{"compound": "Cd2Zn3Se3Te2", "space_group": "R3m", "system": "+1% biaxial strain in the (11-20) plane", "method": "PBEsol", "energy relative to the unstrained structure [meV/atom]": 1.501, "average in-plane stress (tensile positive) [GPa]": 0.898}
{"compound": "orthorhombic B2HfMo", "space_group": "Amm2", "system": "in the TaMoB2 lattice", "method": "HSE06", "calculated band gap [eV]": 0.00}
{"compound": "MoPt2Cu", "space_group": "P4/mmm", "method": "HSE06", "bulk modulus K [GPa]": 236}
{"compound": "tetragonal Al3CaFe2", "space_group": "P4/mmm", "system": "shear strain of +3.38% between the [110] and [001] directions", "method": "PBEsol", "remark": "doubtful: it relaxed to a cell whose proportions differ from the given one's by over 8%", "DOS within ~0.2 eV of E_F [states/eV per atom]": 0.905, "spin polarization near the Fermi level [%]": -55.64, "maximum local spin moment [μB]": 0.578, "energy relative to the unstrained structure [meV/atom]": 4.565, "σ_shear [GPa]": 2.921}
{"compound": "triclinic BiLa3O12Sc4", "space_group": "P1", "system": "(001) biaxial strain, ε = +1%", "method": "PBEsol", "softest optical mode frequency at q = 0 (negative if unstable) [cm-1]": 46.05, "relative permittivity ε_r (electronic contribution, averaged over directions)": 5.327, "long-wavelength index of refraction (isotropic average)": 2.308}
{"compound": "cubic Mg2Y", "space_group": "Fd-3m", "method": "HSE12s", "remark": "doubtful", "DOS within ~0.2 eV of E_F [states/eV per atom]": 0.798}
{"compound": "hexagonal AlPtSc", "space_group": "P-62m", "method": "PET-MAD-S 1.6 (machine-learned potential)", "enthalpy of formation [eV atom⁻¹]": -1.22}
{"compound": "Mg3Cu2ZnO6", "space_group": "Pm", "method": "r2SCAN+rVV10", "mean atomic volume [Å³/atom]": 11.6}
{"compound": "YCo2P2", "space_group": "I4/mmm", "method": "r2SCAN+SOC", "DOS within ~0.2 eV of E_F [states/eV per atom]": 0.311, "maximum local spin moment [μB]": 0.833, "magnitude of the largest atomic orbital magnetic moment [μB]": 0.030}
{"compound": "tetragonal Pt3Zn", "space_group": "I4/mmm", "method": "r2SCAN", "DOS within ~0.2 eV of E_F [states/eV per atom]": 1.100, "Fermi velocity averaged over the Fermi surface [10⁵ m/s]": 2.744, "free-carrier plasma energy averaged over all directions [eV]": 4.699, "free-carrier plasma energy in the ab plane [eV]": 4.816, "direction-averaged ρλ [10⁻¹⁶ Ω m²]": 9.256, "resistivity–mean free path product in the basal plane [10⁻¹⁶ Ω m²]": 7.940}
{"compound": "tetragonal Co5MnNi2", "space_group": "I4/mmm", "method": "HSE06", "mean atomic volume [Å³/atom]": 11.8}
{"compound": "cubic MnNi4Pd", "space_group": "F-43m", "method": "HSE06", "remark": "doubtful", "mean atomic volume [Å³/atom]": 12.5}
{"compound": "rhombohedral In3S6Sc", "space_group": "R3", "method": "r2SCAN", "softest optical mode frequency at q = 0 (negative if unstable) [cm-1]": 71.78, "relative permittivity ε_r (electronic contribution, averaged over directions)": 7.749, "long-wavelength index of refraction (isotropic average)": 2.784, "linear birefringence (e-ray index minus o-ray index)": -0.021}
{"compound": "cubic AlAuHf", "space_group": "F-43m", "method": "PET-OMAD-S (machine-learned potential)", "mean atomic volume [Å³/atom]": 20.1}
{"compound": "orthorhombic Ba2GaPd3", "space_group": "Pmm2", "system": "in the Ba2Au3Ga lattice", "method": "r2SCAN+SOC", "DOS within ~0.2 eV of E_F [states/eV per atom]": 0.438}
{"compound": "monoclinic AsGa3InSb3", "space_group": "Pm", "method": "SG4", "mean atomic volume [Å³/atom]": 28.3}